First-principles data

| crystal | case | theory | remark | Bader charge of Ge (ground state) [e] | Bader charge of Ge (with the core hole, counting its charge) [e] |
|---|---|---|---|---|---|
| H-terminated Ge(111) (one H per top-layer Ge atom) | surface Ge atom (bonded to 3 Ge, and to Mo of the adsorbate; level with the adsorbate-free surface's top heavy atom) beside the adsorbed product of the step Ge-H* + MoO2Cl2 → Ge-MoO2Cl* + HCl, coverage 0.80 per nm² | r2SCAN on r2SCAN+rVV10 geometries | the product may have lower forms | -0.15 | -0.47 |